{"compound": "wurtzite-stannite Cu2CdSiS4", "system": "at p = 5 GPa", "method": "GGA-PBEsol", "calculated minimum direct band gap [eV]": 1.292, "lab value": "Cu2CdSiS4 (orthorhombic, Pmn21) at ambient pressure: band gap 2.45 eV"}